DFT results

SbTaP2I2 (No. 187), external pressure of 0.5 GPa by DFT (PBEsol) => density of states within about 0.2 eV of the Fermi level 0.435 states/eV per atom
PtGe (F-43m, no. 216), with the lattice vectors of SnGe by DFT (PBE) => density of states within about 0.2 eV of the Fermi level 0.615 states/eV per atom, mean Fermi velocity 6.347 10⁵ m/s, shear modulus (Hill average) 9.23 GPa, Young's modulus (Hill average) 20.83 GPa, elastic constant C11 25.66 GPa, elastic constant C12 1.17 GPa
GeSi$_{2}$C$_{2}$ (R3m, no. 160), at 1.5 GPa by r2SCAN meta-GGA => density of states within about 0.2 eV of the Fermi level 0.204 states/eV per atom
HfTe2 (P-3m1) by PBE+D3(BJ) => density of states within about 0.2 eV of the Fermi level 0.295 states/eV per atom, mean Fermi velocity 5.183 10⁵ m/s